With rev-vdW-DF2//r2SCAN+rVV10, we obtain for the etch step (*O)3Zr(OH) + HF(g) → (*O)3ZrF + H2O(g) (HF replacing OH; Zr in place of the reacting Si atom) on α-cristobalite SiO2(101) with 4.9 single silanols per nm² (1.63 nm² cell) (remark: not checked against measurements; a lower adsorbed state, with the proton already passed, may exist) an E_ads = E(surface + reactant) − E(surface) − E(reactant) of -0.65 eV.

With rev-vdW-DF2, we obtain for CH3N* dissociation to CH3* and N* on C54-phase TiSi2(131) with mixed Si/Ti termination (indexed with a < b < c) (remark: this method missed its lab check) a reaction barrier measured from the adsorbed reactant of 1.54 eV.

With r2SCAN molecular dynamics, we obtain for the Ge primary knock-on atom (PKA) in ordered Si0.5Ge0.5 [F-43m] (E_PKA = 22.6 eV, one run, T = 0 K, 144 atoms, CN = 4 (Si), initial velocity along [-0.2 -1 -0.57], 29° off the PKA→bonded neighbor vector, impact parameter b = 1.2 Å to Si 2.1 Å ahead) a time to peak potential energy of 148.6 fs, a PKA displacement at the potential energy maximum of 3.65 Å, a minimum Ge–Ge pair separation r_min attained in the simulation box of 2.02 Å, a d_min(Ge–Si) reached in the cell of 1.79 Å and a minimum Si–Si pair separation r_min attained in the simulation box of 2.26 Å.

With r2SCAN+rVV10, we obtain for the reaction O-H* + HfCl4 → O-HfCl3* + HCl at a full inhibitor layer of pyrrole (bound by pyrrole + OH* → C4H4N* + H2O; 3.3 per nm²) on amorphous HfO2 with 6.7 OH per 100 Å² of surface (lateral cell area: 1.19 nm²) (remark: not checked against measurements; one patch of a glass that a learned potential made) an energy of the separated products relative to the separated reactants of -0.24 eV.

Calculations on HF-promoted aqueous Si–F hydrolysis in Si(SiH3)3–F (a model cluster for Si after halogen etching) (plus 3 explicit H2O, etchant conc. 1 M, proceeding associatively) with r2SCAN-D4/SMD//B3LYP-D4 (remark: this method missed its lab check; no saddle was found, so a constrained structure stands in for it) yield a Gibbs free energy of the first transition state (Si-O bond formation) relative to the separated reactants at 25 °C of 68.5 kJ/mol.

Calculations on the reaction SiH4(g) → SiH3* + H* (dissociative adsorption; SiH3 goes to the Si rest atom and H to the Si adatom) at an adatom and the nearest rest atom (bare Si and bare Si) on 2×2 adatom structure of clean Si(111) (1.54 nm² slab cell) with transition-state theory on RPBE//r2SCAN+rVV10 (remark: r2SCAN+rVV10 missed its lab check on barriers) yield a base-10 logarithm of the per-site rate (s⁻¹, per free site) of barrier crossing from the gas at 1 Torr and 400 °C of -3.1, a base-10 logarithm of the per-site rate (s⁻¹, per free site) of barrier crossing from the gas at 1 Torr and 600 °C of -1.6, a base-10 logarithm of the per-site rate (s⁻¹, per free site) of barrier crossing from the gas at 1 Torr and 800 °C of -0.5 and a base-10 logarithm of the per-site rate (s⁻¹, per free site) of barrier crossing from the gas at 1 Torr and 1000 °C of 0.2.

With transition-state theory on HSE06-D3(BJ)//r2SCAN+rVV10, we obtain for the reaction C2H5* + H* → C2H6(g) (recombinative desorption) at the two atoms of one dimer (In-C2H5 and P-H) on otherwise clean (2×4)-reconstructed (001) surface of InP with mixed dimers (2.77 nm² slab cell) (remark: r2SCAN+rVV10 missed its lab check on barriers; a higher saddle may lie on the way; the surface rearranged as it relaxed) a base-10 logarithm of the barrier-crossing rate constant in s⁻¹ at 400 °C of 1.4, a base-10 logarithm of the barrier-crossing rate constant in s⁻¹ at 550 °C of 3.5 and a base-10 logarithm of the barrier-crossing rate constant in s⁻¹ at 700 °C of 4.9.

With r2SCAN+rVV10, we obtain for the reaction Zr(hfac)4* → Zr vacancy + Zr(hfac)4(g) at a top Zr atom (originally bonded to 6 F) on beta-ZrF4 (100) (lateral cell area of 1.54 nm²) (remark: not checked against measurements; a state may be metastable; crowded by its periodic images) a desorption energy of the volatile etch product of 2.06 eV.

Calculations on an O atom (bonded to 4 In at 2.09 to 2.28 Å) in amorphous In-Ga oxide (In:Ga = 2:1) (defect-free, quenched sample 1) with LAK on r2SCAN geometries (remark: such values missed their lab check; a learned potential made the glass) yield an oxygen-17 quadrupolar coupling C_Q of 1.77 MHz.

With PBEsol on r2SCAN geometries, we obtain for Ca solute atom at an Ru lattice site near the I2 SF on (0001) of ruthenium [P63/mmc] (remark: not checked against measurements; the reference site may not be converged) a ΔE_seg (site adjacent to the fault plane, nearest position, negative = segregation favored) of -0.930 eV.

With HSE06 ΔSCF on r2SCAN+rVV10 geometries, we obtain for a Ga atom (in CH3Ga; bonded to C, and to 3 O of the surface) of reacted GaMe3 (split into CH3Ga (on O) and 2 × CH3 (on Al)) on bare α-Al2O3(0001) (coverage 0.73 per nm²) (remark: not checked against measurements; other products may be lower) a Ga 2p3/2 core-level shift (CLS) from gallium coordinated to 3 C in an isolated GaMe3 molecule of -0.18 eV.

Calculations on the Cl-loss channel forming WCl(NH2)⁻ in DEA to gaseous WCl2(NH2) with r2SCAN-D4//ωB97X-D3(BJ) (remark: not checked against measurements) yield a 0 K thermochemical threshold energy of 3.75 eV.

With transition-state theory on HSE06-D3(BJ)//r2SCAN+rVV10, we obtain for the reaction O-H* + Ru(tmm)(CO)3 → O-Ru(CO)3(tmm·H)* (Ru(tmm)(CO)3 = tricarbonyl(trimethylenemethane)ruthenium) at a full inhibitor layer of acetic acid (bound by AcOH + OH* → C2H3O2* + H2O; 5.7 per nm²), less one molecule per cell, on wz-CoO(0001) with 5.7 bridging OH nm⁻², as a model of the native oxide on cobalt (1.40 nm² supercell, gas pressure 10 Pa) (remark: not checked against measurements; a higher saddle may lie on the way; an unconfirmed saddle; with estimated vibrations) an Arrhenius activation energy at 250 °C, relative to the adsorbed state of 1.82 eV, a log10 of the surface reaction rate constant relative to the adsorbed state, k in s⁻¹, T = 250 °C of -5.1 and a log10 of the reactive uptake coefficient at 250 °C of -17.2.

With r2SCAN+rVV10, we obtain for the reaction SiMe2(C2H4CF3)(NMe2) → SiC6H13NF3* + CH3* (SiMe2(C2H4CF3)(NMe2) = (dimethylamino)dimethyl(3,3,3-trifluoropropyl)silane) on bare (110) face of tungsten (lateral cell area: 1.13 nm²) a Si–C separation at the saddle point for the bond that breaks of 1.99 Å and a lower bound for the imaginary normal-mode frequency of the first-order saddle point of 82 cm^-1.

Calculations on an O atom (bonded to 4 In at 2.12 to 2.40 Å) in amorphous In2O3 (defect-free, quenched sample 4) with DFT-r2SCAN (remark: such values missed their lab check; a learned potential made the glass) yield an oxygen-17 quadrupolar coupling C_Q of 3.49 MHz and an asymmetry ηQ of the quadrupole coupling tensor of 0.74.

With ωB97X-D3(BJ), we obtain for gaseous RhClBr2 (name: dibromochlororhodium) (remark: a ground state's spin is unsure) a harm. freq. (mode 1/6, ascending) of 73 cm^-1, a harm. freq. (mode 2/6, ascending) of 83 cm^-1, a harm. freq. (mode 3/6, ascending) of 90 cm^-1, a harm. freq. (mode 4/6, ascending) of 306 cm^-1, a harm. freq. (mode 5/6, ascending) of 323 cm^-1 and a harm. freq. (mode 6/6, ascending) of 438 cm^-1.

With DFT-r2SCAN, we obtain for an O atom (bonded to 2 Ga and 1 Zn; 3.45 Å from the defect) at an O vacancy (charge 0; the missing O was bonded to 1 Ga and 2 Zn; nearest metals Ga at 1.5 Å, Zn at 1.6 Å, Zn at 2.0 Å, Ga at 3.1 Å and Zn at 3.6 Å) in amorphous Ga-Zn mixed oxide with a molar Ga-to-Zn ratio of 1:2 (remark: such values missed their lab check; a learned potential made the glass; the sign means little, as η is near 1) an oxygen-17 quadrupolar coupling C_Q of 4.49 MHz and an asymmetry ηQ of the quadrupole coupling tensor of 0.93.

With r2SCAN on r2SCAN+rVV10 geometries, we obtain for the reaction Hf-O + NH3 → Hf-NH2 + H-O of one molecule with one Hf-O bond in amorphous HfSiO4 network (for one 2.11 Å bond chosen as representative, with 6 O around the Hf under attack and 1 Si plus 2 Hf around the leaving O, at 92° and 135° to the bond) (remark: not checked against measurements; a learned potential made the glass; the search is unsure in glasses with a metal) a pre-reactive complex energy relative to the separated reactants (free molecule and empty glass) of -0.10 eV.

Calculations on an O atom (bonded to 2 In and 1 Zn; to 2 In and 2 Zn without the defect; 1.71 Å from the defect) at an O vacancy holding two H (charge +2; as one H on metal and a hydroxyl; the missing O was bonded to 3 In and 1 Zn; nearest metals In at 2.1 Å, In at 2.1 Å, In at 2.6 Å, Zn at 2.7 Å and In at 3.6 Å) in amorphous oxide with a metal composition of In:Ga:Zn = 5:1:3 with DFT-r2SCAN (remark: such values missed their lab check; a learned potential made the glass; includes a lasting rearrangement of the glass) yield an oxygen-17 quadrupolar coupling C_Q of 3.40 MHz and an asymmetry ηQ of the quadrupole coupling tensor of 0.50.

Calculations on interstitial H (charge 0; as H on metal; nearest metals In at 2.0 Å, In at 2.2 Å, Ga at 2.3 Å, In at 2.5 Å and In at 3.3 Å) in amorphous In-Ga-Zn oxide (In:Ga:Zn = 4:2:3) with HSE06 on r2SCAN geometries (remark: not checked against measurements; a learned potential made the glass; this form is never the stable one in HSE06) yield an In, Ga and H hyperfine-induced ESR width (SD of the full spectrum about its centre) of 26.0 mT, a standard deviation of the full EPR spectrum due to In, Ga and H hyperfine splittings excluding the largest-contributing nucleus of 19.2 mT and a spin participation ratio (as a fraction of a cell of about 170 atoms) of 0.032.

Calculations on the gas-phase dissociative electron attachment e⁻ + SnH(NMe2) → SnH + NMe2⁻ with ωB97M-V//ωB97X-D3(BJ) (remark: not checked against measurements) yield a 0 K thermochemical threshold energy of 2.18 eV.

Calculations on surface-bound CH on silicon-terminated NbSi2(10-12) with rev-vdW-DF2 yield a net atoms-in-molecules (AIM) charge of the adsorbate of -1.71 e, a change in work function due to adsorption of one adsorbate per 1.53 nm² of -0.10 eV and a highest harmonic vibrational frequency of the adsorbate of 3042 cm^-1.

Calculations on an O atom (bonded to 3 In and 1 Ga; to 2 In and 1 Ga without the defect; 3.67 Å from the defect) at interstitial H (charge -1; as H on metal; nearest metals Zn at 1.7 Å, Ga at 1.7 Å, Zn at 2.3 Å, Zn at 2.7 Å and Ga at 3.1 Å) in amorphous oxide with a metal composition of In:Ga:Zn = 4:1:1 with DFT-r2SCAN (remark: such values missed their lab check; a learned potential made the glass; usually not the lowest form at this charge; the sign means little, as η is near 1) yield an oxygen-17 quadrupolar coupling C_Q of -3.09 MHz and an asymmetry ηQ of the quadrupole coupling tensor of 0.98.

With HSE06 + Boltzmann transport with a constant relaxation time, we obtain for CaCu4Al8 [I4/mmm] (r2SCAN structure) (remark: the same calculation in r2SCAN missed its lab check on Hall coefficients for a constant mean free path) an ordinary low-field Hall coefficient RH for B ∥ a at 295 K (negative for electrons) of 6.24 ×10⁻¹⁰ m³/C, an initial slope dρ_H/dB of the ordinary Hall resistivity at 295 K for B ∥ c (negative if electron-like) of 0.827 ×10⁻¹⁰ m³/C and a 295 K ordinary Hall coeff. (low field, avg. over directions, − for electrons, + for holes) of 4.44 ×10⁻¹⁰ m³/C.